Relaxed structures from a DFT study of the ligand transfer F* + Al(CH3)3 → CH3* + AlF(CH3)2, which hands CH3 to a top Al atom (originally bonded to 5 F) on amorphous AlF3

They can include metastable forms and reference structures, such as a clean host or a free molecule. Learned potentials proposed many of the starting structures, and made any amorphous part.

A slab (Al27C3F78H9), relaxed in r2SCAN+rVV10 with the first 46 atoms held:
117
Lattice="11.8 0 0 0 11.8 0 0 0 27.5" pbc="T T F"
F 4.232 4.825 6
F 7.532 1.779 6.13
F 10.342 5.325 6.443
F 2.016 9.974 6.829
F 7.903 9.888 6.899
Al 4.697 4.267 7.444
F 6.122 3.341 7.53
Al 11.364 5.458 7.707
F 3.71 11.646 7.723
Al 7.35 1.844 7.753
F 1.009 4.67 7.779
F 11.747 7.155 7.963
F 8.115 0.281 8.149
F 3.412 3.431 8.271
Al 2.283 10.611 8.316
F 5.844 1.202 8.478
F 8.47 3.032 8.482
Al 7.776 10.323 8.475
F 5.192 5.487 8.572
F 8.336 5.902 8.649
F 10.634 9.55 8.709
F 6.002 10.549 8.81
F 1.229 0.101 8.916
F 10.462 4.67 9.047
F 7.917 8.578 9.028
F 1.334 9.37 9.172
Al 4.735 11.797 9.189
F 10.519 0.716 9.45
Al 11.653 8.364 9.37
F 3.644 1.397 9.634
Al 8.75 4.389 9.651
F 3.485 10.546 9.693
F 10.215 7.314 9.765
F 1.349 2.265 10.023
F 6.98 4.283 10.031
F 1.316 7.132 9.981
Al 8.42 7.184 9.966
Al 3.026 3.008 10.056
Al 0.193 0.911 10.196
F 8.186 10.702 10.195
F 4.612 3.821 10.345
F 2.213 4.594 10.252
F 6.625 6.798 10.317
F 7.722 1.379 10.414
Al 5.566 5.362 10.387
F 4.015 6.357 10.532
F 5.323 0.194 10.877
F 8.839 5.691 10.896
F 9.272 3.341 11
Al 2.315 6.199 11.129
F 11.507 8.993 11.155
F 0.521 11.389 11.349
Al 8.421 0.211 11.388
F 8.627 8.222 11.442
F 11.186 1.863 11.516
F 3.238 2.465 11.786
F 0.729 5.9 11.867
F 9.881 11.081 11.872
F 5.308 9.785 12.046
F 5.817 5.066 12.145
F 2.442 7.695 12.151
F 11.087 4.217 12.506
F 3.045 5.134 12.489
Al 11.371 10.195 12.455
F 7.105 11.585 12.496
F 3.433 11.692 12.549
F 8.943 1.433 12.616
Al 10.026 2.833 12.571
F 5.233 7.377 12.646
Al 5.282 11.502 12.598
F 10.22 6.695 12.759
F 7.583 6.586 12.887
F 1.337 1.753 13.027
Al 8.854 7.841 13.187
Al 3.142 1.547 13.32
Al 11.621 5.7 13.349
F 1.086 9.545 13.264
F 4.974 1.304 13.429
F 10.147 9.141 13.382
F 7.408 8.945 13.531
Al 6.039 6.068 13.64
Al 5.514 8.877 13.604
F 8.961 3.862 13.685
F 11.546 11.458 13.787
Al 2.104 8.192 13.868
F 3.704 9.024 13.926
F 10.924 2.178 14.013
F 0.557 7.212 13.962
F 1.193 4.746 14.095
F 3.197 3.112 14.25
F 5.521 10.607 14.194
Al 2.968 4.905 14.29
F 2.988 6.708 14.302
F 4.745 5.111 14.393
Al 0.499 1.1 14.472
F 2.352 0.701 14.718
F 7.117 5.168 14.733
F 10.682 5.303 14.788
F 8.906 7.006 14.816
F 5.847 7.544 14.811
Al 8.897 5.113 15.077
F 1.944 8.325 15.659
F 2.696 5.186 16.048
F 0.238 1.191 16.091
H 11.546 6.569 16.805
Al 2.287 6.869 16.828
C 8.929 4.459 16.884
H 9.666 3.659 16.996
H 4.821 7.212 17.041
H 7.965 4.075 17.222
H 9.228 5.248 17.581
C 0.525 6.567 17.571
C 3.951 7.357 17.686
H 3.953 8.403 18.002
H 0.453 5.613 18.099
H 0.266 7.355 18.284
H 4.119 6.752 18.582

A slab (Al27C3F78H9), relaxed in r2SCAN+rVV10 with the first 46 atoms held:
117
Lattice="11.8 0 0 0 11.8 0 0 0 27.5" pbc="T T F"
F 4.232 4.825 6
F 7.532 1.779 6.13
F 10.342 5.325 6.443
F 2.016 9.974 6.829
F 7.903 9.888 6.899
Al 4.697 4.267 7.444
F 6.122 3.341 7.53
Al 11.364 5.458 7.707
F 3.71 11.646 7.723
Al 7.35 1.844 7.753
F 1.009 4.67 7.779
F 11.747 7.155 7.963
F 8.115 0.281 8.149
F 3.412 3.431 8.271
Al 2.283 10.611 8.316
F 5.844 1.202 8.478
F 8.47 3.032 8.482
Al 7.776 10.323 8.475
F 5.192 5.487 8.572
F 8.336 5.902 8.649
F 10.634 9.55 8.709
F 6.002 10.549 8.81
F 1.229 0.101 8.916
F 10.462 4.67 9.047
F 7.917 8.578 9.028
F 1.334 9.37 9.172
Al 4.735 11.797 9.189
F 10.519 0.716 9.45
Al 11.653 8.364 9.37
F 3.644 1.397 9.634
Al 8.75 4.389 9.651
F 3.485 10.546 9.693
F 10.215 7.314 9.765
F 1.349 2.265 10.023
F 6.98 4.283 10.031
F 1.316 7.132 9.981
Al 8.42 7.184 9.966
Al 3.026 3.008 10.056
Al 0.193 0.911 10.196
F 8.186 10.702 10.195
F 4.612 3.821 10.345
F 2.213 4.594 10.252
F 6.625 6.798 10.317
F 7.722 1.379 10.414
Al 5.566 5.362 10.387
F 4.015 6.357 10.532
F 5.324 0.193 10.876
F 8.839 5.691 10.896
F 9.271 3.341 10.999
Al 2.315 6.199 11.13
F 11.506 8.993 11.154
F 0.521 11.39 11.349
Al 8.42 0.211 11.388
F 8.628 8.222 11.442
F 11.186 1.864 11.515
F 3.238 2.464 11.785
F 0.729 5.9 11.868
F 9.881 11.082 11.872
F 5.308 9.784 12.046
F 5.817 5.066 12.146
F 2.443 7.693 12.153
F 11.086 4.217 12.505
F 3.045 5.135 12.49
Al 11.371 10.195 12.455
F 7.105 11.584 12.496
F 3.432 11.691 12.549
F 8.942 1.433 12.616
Al 10.025 2.833 12.57
F 5.231 7.376 12.647
Al 5.283 11.501 12.597
F 10.22 6.695 12.76
F 7.583 6.586 12.887
F 1.337 1.753 13.026
Al 8.854 7.84 13.187
Al 3.142 1.546 13.318
F 1.086 9.545 13.262
F 4.973 1.303 13.429
Al 11.621 5.7 13.35
F 10.147 9.141 13.382
F 7.408 8.945 13.532
Al 6.039 6.068 13.641
Al 5.514 8.876 13.604
F 8.961 3.862 13.686
F 11.546 11.458 13.788
Al 2.104 8.193 13.868
F 3.705 9.023 13.924
F 10.923 2.177 14.012
F 0.557 7.212 13.962
F 1.193 4.746 14.093
F 3.197 3.11 14.248
F 5.521 10.607 14.194
Al 2.968 4.902 14.291
F 2.983 6.707 14.31
F 4.744 5.111 14.393
Al 0.499 1.102 14.471
F 2.351 0.699 14.715
F 7.117 5.167 14.733
F 10.683 5.302 14.789
F 8.906 7.006 14.816
F 5.846 7.544 14.812
Al 8.898 5.113 15.079
F 1.943 8.333 15.656
F 2.697 5.175 16.047
F 0.24 1.197 16.089
H 11.538 6.666 16.795
Al 2.288 6.867 16.816
C 8.931 4.46 16.886
H 9.633 3.626 16.983
H 4.83 7.062 17.082
H 7.958 4.12 17.244
C 0.521 6.563 17.549
H 9.281 5.233 17.575
C 3.956 7.351 17.67
H 4.028 8.427 17.851
H 0.415 5.57 17.993
H 0.301 7.296 18.331
H 4.052 6.858 18.642

A slab (Al26CF77H3), relaxed in r2SCAN+rVV10 with the first 46 atoms held:
107
Lattice="11.8 0 0 0 11.8 0 0 0 27.5" pbc="T T F"
F 4.232 4.825 6
F 7.532 1.779 6.13
F 10.342 5.325 6.443
F 2.016 9.974 6.829
F 7.903 9.888 6.899
Al 4.697 4.267 7.444
F 6.122 3.341 7.53
Al 11.364 5.458 7.707
F 3.71 11.646 7.723
Al 7.35 1.844 7.753
F 1.009 4.67 7.779
F 11.747 7.155 7.963
F 8.115 0.281 8.149
F 3.412 3.431 8.271
Al 2.283 10.611 8.316
F 5.844 1.202 8.478
F 8.47 3.032 8.482
Al 7.776 10.323 8.475
F 5.192 5.487 8.572
F 8.336 5.902 8.649
F 10.634 9.55 8.709
F 6.002 10.549 8.81
F 1.229 0.101 8.916
F 10.462 4.67 9.047
F 7.917 8.578 9.028
F 1.334 9.37 9.172
Al 4.735 11.797 9.189
F 10.519 0.716 9.45
Al 11.653 8.364 9.37
F 3.644 1.397 9.634
Al 8.75 4.389 9.651
F 3.485 10.546 9.693
F 10.215 7.314 9.765
F 1.349 2.265 10.023
F 6.98 4.283 10.031
F 1.316 7.132 9.981
Al 8.42 7.184 9.966
Al 3.026 3.008 10.056
Al 0.193 0.911 10.196
F 8.186 10.702 10.195
F 4.612 3.821 10.345
F 2.213 4.594 10.252
F 6.625 6.798 10.317
F 7.722 1.379 10.414
Al 5.566 5.362 10.387
F 4.015 6.357 10.532
F 5.321 0.188 10.877
F 8.837 5.696 10.899
F 9.277 3.352 11.004
Al 2.315 6.173 11.122
F 11.516 8.99 11.163
F 0.518 11.384 11.337
Al 8.417 0.218 11.394
F 8.633 8.236 11.436
F 11.19 1.88 11.51
F 3.227 2.464 11.757
F 0.723 6 11.911
F 9.879 11.09 11.863
F 5.8 5.098 12.147
F 2.528 7.73 12.054
F 5.254 9.799 12.083
Al 11.364 10.211 12.446
F 11.091 4.261 12.516
F 7.097 11.586 12.5
F 8.956 1.445 12.615
Al 10.042 2.855 12.578
F 2.998 5.276 12.577
Al 5.27 11.524 12.606
F 3.425 11.709 12.57
F 5.185 7.421 12.68
F 10.213 6.729 12.778
F 7.551 6.636 12.874
F 1.335 1.713 13.001
Al 8.836 7.871 13.187
F 1.13 9.562 13.241
Al 3.144 1.584 13.316
F 4.985 1.323 13.411
Al 11.611 5.746 13.392
F 10.146 9.167 13.381
F 7.399 8.992 13.517
Al 6.019 6.107 13.642
Al 5.508 8.909 13.641
F 8.976 3.879 13.696
Al 2.122 8.149 13.672
F 11.559 11.455 13.768
F 10.952 2.2 14.013
F 0.541 7.339 13.992
F 3.623 9.032 14.011
F 3.219 3.151 14.127
F 1.153 4.821 14.132
F 5.487 10.626 14.219
F 4.694 5.264 14.392
Al 0.51 1.102 14.475
Al 2.928 4.941 14.46
F 2.789 6.821 14.577
F 2.359 0.762 14.741
F 7.1 5.181 14.702
F 10.655 5.373 14.82
F 8.864 7.043 14.812
F 5.858 7.604 14.834
Al 8.872 5.137 15.085
F 0.176 1.068 16.081
F 2.808 4.74 16.104
C 8.887 4.487 16.891
H 9.627 3.691 17.012
H 7.921 4.099 17.218
H 9.173 5.278 17.59
